Calculated properties

Within B2GP-PLYP-D3(BJ)//ωB97X-D3(BJ), gaseous Mo(acac)3 (name: tris(acetylacetonato)molybdenum) (remark: not checked against measurements) is found to have a vertical ionization energy of 6.30 eV, an adiabatic ionization energy of 5.68 eV and an anion vertical detachment energy of 0.56 eV.
Within PBE0-D3(BJ)//ωB97X-D3(BJ), gaseous CrO2H(NMe2) (name: (dimethylamido)hydridodioxochromium) (remark: not checked against measurements) is found to have a vertical ionization energy of 9.91 eV.
gaseous Hf(OMe)4(thf) (name: tetramethoxo(tetrahydrofuran)hafnium) was studied in ωB97M-V//ωB97X-D3(BJ) (remark: not checked against measurements), where its vertical ionization energy equals 9.24 eV and its adiabatic ionization energy equals 8.00 eV.
gaseous PMe2(OiPr) (name: isopropoxydimethylphosphine) was studied in ωB97M-V//ωB97X-D3(BJ) (remark: not checked against measurements), where its vertical ionization energy equals 8.48 eV and its adiabatic ionization energy equals 7.57 eV.
gaseous SbCl2(NiPr2) (name: dichloro(diisopropylamido)antimony) was studied in B2GP-PLYP-D3(BJ)//ωB97X-D3(BJ) (remark: not checked against measurements), where its vertical ionization energy equals 8.27 eV, its adiabatic electron affinity equals 1.33 eV and its anion vertical detachment energy equals 3.02 eV.
Within CCSD(T)//ωB97X-D3(BJ), gaseous SnCl3(NHMe) (name: trichloro(methylamido)tin) (remark: not checked against measurements) is found to have a vertical ionization energy of 9.80 eV, a vertical electron affinity of 0.55 eV, an adiabatic electron affinity of 1.94 eV and an anion vertical detachment energy of 3.42 eV.
gaseous YCl2(OSiMe3) (name: dichloro(trimethylsiloxo)yttrium) was studied in r²SCAN-D4//ωB97X-D3(BJ) (remark: not checked against measurements), where its vertical ionization energy equals 9.41 eV, its adiabatic ionization energy equals 8.86 eV, its vertical electron affinity equals 1.16 eV, its adiabatic electron affinity equals 1.27 eV and its anion vertical detachment energy equals 1.50 eV.
gaseous InMe3(OMe2) (name: (dimethyl ether)trimethylindium) was studied in CCSD(T)//ωB97X-D3(BJ) (remark: not checked against measurements), where its vertical ionization energy equals 8.55 eV and its adiabatic ionization energy equals 7.48 eV.
gaseous SbCl3(SMe2) (name: trichloro(dimethyl sulfide)antimony) was studied in B2GP-PLYP-D3(BJ)//ωB97X-D3(BJ) (remark: not checked against measurements), where its vertical ionization energy equals 8.94 eV, its adiabatic ionization energy (the cation is in loosely held pieces) equals 8.34 eV, its vertical electron affinity equals 0.20 eV, its adiabatic electron affinity equals 1.65 eV and its anion vertical detachment energy equals 3.35 eV.
gaseous VH(NHMe)3 (name: hydridotris(methylamido)vanadium) was studied in CCSD(T)//ωB97X-D3(BJ) (remark: not checked against measurements; a large triples correction), where its vertical ionization energy equals 6.75 eV, its adiabatic ionization energy equals 6.08 eV and its anion vertical detachment energy equals 1.27 eV.
Within ωB97M-V//ωB97X-D3(BJ), gaseous SbH(NEtMe)2 (name: bis(ethylmethylamido)hydridoantimony) (remark: not checked against measurements) is found to have a vertical ionization energy of 7.63 eV and an adiabatic ionization energy of 7.12 eV.
Within PBE0-D3(BJ)//ωB97X-D3(BJ), gaseous S(OEt)2 (name: diethoxosulfur) (remark: not checked against measurements) is found to have a vertical ionization energy of 8.35 eV, an adiabatic ionization energy of 7.75 eV, an adiabatic electron affinity of 0.20 eV and an anion vertical detachment energy of 2.48 eV.
Within r²SCAN-D4//ωB97X-D3(BJ), gaseous La(OH)(OEt)2 (name: diethoxo(hydroxo)lanthanum) (remark: not checked against measurements) is found to have a vertical ionization energy of 8.23 eV, an adiabatic ionization energy of 7.92 eV, a vertical electron affinity of 0.38 eV, an adiabatic electron affinity of 0.46 eV and an anion vertical detachment energy of 0.57 eV.
gaseous WO2(NEt2)2 (name: bis(diethylamido)dioxotungsten) was studied in ωB97M-V//ωB97X-D3(BJ) (remark: not checked against measurements), where its vertical ionization energy equals 8.19 eV, its adiabatic ionization energy equals 7.92 eV, its adiabatic electron affinity equals 0.63 eV and its anion vertical detachment energy equals 1.70 eV.
Within PBE0-D3(BJ)//ωB97X-D3(BJ), gaseous La(NH2)(OEt)2 (name: amidodiethoxolanthanum) (remark: not checked against measurements) is found to have a vertical ionization energy of 8.07 eV, an adiabatic ionization energy of 7.35 eV, a vertical electron affinity of 0.35 eV, an adiabatic electron affinity of 0.44 eV and an anion vertical detachment energy of 0.56 eV.
gaseous BCl2(hmds) (name: (bis(trimethylsilyl)amino)dichloroborane) was studied in ωB97M-V//ωB97X-D3(BJ), where its vertical ionization energy equals 9.37 eV.
Within B2GP-PLYP-D3(BJ)//ωB97X-D3(BJ), gaseous Y(NH2)(NEtMe)2 (name: amidobis(ethylmethylamido)yttrium) (remark: not checked against measurements) is found to have a vertical ionization energy of 7.38 eV, an adiabatic ionization energy (the cation is rearranged) of 6.73 eV, an adiabatic electron affinity of 0.33 eV and an anion vertical detachment energy of 0.61 eV.
gaseous Co(CO)2(NO)(PH3) (name: dicarbonyl(nitrosyl)(phosphine)cobalt) was studied in CCSD(T)//ωB97X-D3(BJ) (remark: not checked against measurements), where its vertical ionization energy equals 7.90 eV, its adiabatic electron affinity equals 0.72 eV and its anion vertical detachment energy equals 1.46 eV.
gaseous CoCp(thf) (name: (cyclopentadienyl)(tetrahydrofuran)cobalt) was studied in ωB97M-V//ωB97X-D3(BJ) (remark: not checked against measurements), where its vertical ionization energy equals 5.56 eV and its adiabatic ionization energy equals 5.49 eV.
Within PBE0-D3(BJ)//ωB97X-D3(BJ), gaseous W(CO)5(NMe3) (name: pentacarbonyl(trimethylamine)tungsten) (remark: not checked against measurements) is found to have a vertical ionization energy of 7.56 eV, an adiabatic ionization energy of 7.44 eV, a vertical electron affinity of 0.48 eV, an adiabatic electron affinity of 0.89 eV and an anion vertical detachment energy of 1.26 eV.
gaseous WCl5(py) (name: pentachloro(pyridine)tungsten) was studied in ωB97M-V//ωB97X-D3(BJ) (remark: not checked against measurements; far from the other functionals), where its vertical ionization energy equals 8.26 eV and its adiabatic ionization energy equals 8.07 eV.
gaseous LaEt2(OH) (name: diethyl(hydroxo)lanthanum) was studied in CCSD(T)//ωB97X-D3(BJ) (remark: not checked against measurements), where its vertical ionization energy equals 7.57 eV, its adiabatic ionization energy (the cation is rearranged) equals 6.58 eV, its adiabatic electron affinity equals 0.41 eV and its anion vertical detachment energy equals 0.60 eV.
Within ωB97M-V//ωB97X-D3(BJ), gaseous In(OH)(Me-amd)2 (name: bis(N,N'-dimethylacetamidinato)(hydroxo)indium) (remark: not checked against measurements) is found to have a vertical ionization energy of 7.47 eV, an adiabatic ionization energy of 7.02 eV, an adiabatic electron affinity (the anion is rearranged) of 0.08 eV and an anion vertical detachment energy (the anion is rearranged) of 2.46 eV.
Within PBE0-D3(BJ)//ωB97X-D3(BJ), gaseous Ge(hmds)(OH) (name: (bis(trimethylsilyl)amido)(hydroxo)germanium) (remark: not checked against measurements) is found to have a vertical ionization energy of 8.46 eV, an adiabatic ionization energy of 7.84 eV, an adiabatic electron affinity of 0.52 eV and an anion vertical detachment energy of 1.09 eV.
gaseous VCl3(NHtBu) (name: (tert-butylamido)trichlorovanadium) was studied in ωB97M-V//ωB97X-D3(BJ) (remark: not checked against measurements; the double hybrid and the other functionals disagree), where its vertical ionization energy equals 8.87 eV.
gaseous Sb(NEtMe)2(OH) (name: bis(ethylmethylamido)(hydroxo)antimony) was studied in PBE0-D3(BJ)//ωB97X-D3(BJ) (remark: not checked against measurements), where its vertical ionization energy equals 7.54 eV and its adiabatic ionization energy equals 6.96 eV.
gaseous Ru(CO)4(py) (name: tetracarbonyl(pyridine)ruthenium) was studied in r²SCAN-D4//ωB97X-D3(BJ) (remark: not checked against measurements), where its vertical ionization energy equals 7.53 eV, its adiabatic ionization energy equals 6.67 eV, its vertical electron affinity equals 0.69 eV, its adiabatic electron affinity (the anion is in loosely held pieces) equals 1.33 eV and its anion vertical detachment energy (the anion is in loosely held pieces) equals 2.81 eV.
gaseous CoBr(CO)3 (name: bromotricarbonylcobalt) was studied in CCSD(T)//ωB97X-D3(BJ) (remark: not checked against measurements; a ground state's spin is unsure), where its vertical ionization energy equals 8.90 eV and its adiabatic ionization energy equals 8.55 eV.
Within CCSD(T)//ωB97X-D3(BJ), gaseous AsH(NEtMe)2 (name: bis(ethylmethylamino)arsine) (remark: not checked against measurements) is found to have a vertical ionization energy of 7.69 eV.
Within r²SCAN-D4//ωB97X-D3(BJ), gaseous NbF5(py) (name: pentafluoro(pyridine)niobium) (remark: not checked against measurements) is found to have a vertical ionization energy of 10.52 eV, an adiabatic ionization energy of 10.13 eV, a vertical electron affinity of 1.09 eV, an adiabatic electron affinity of 1.14 eV and an anion vertical detachment energy of 1.69 eV.
gaseous Sn(OH)(iPr-amd) (name: (N,N'-diisopropylacetamidinato)(hydroxo)tin) was studied in ωB97M-V//ωB97X-D3(BJ) (remark: not checked against measurements), where its vertical ionization energy equals 7.72 eV and its adiabatic ionization energy equals 7.26 eV.
gaseous AsCl2(NHtBu) (name: (tert-butylamino)dichloroarsine) was studied in CCSD(T)//ωB97X-D3(BJ) (remark: not checked against measurements), where its vertical ionization energy equals 9.39 eV, its adiabatic electron affinity equals 1.32 eV and its anion vertical detachment energy equals 2.96 eV.